DFT results

With PBE, we obtain for Au4InAs in F-43m a formation energy of 0.1 eV/atom.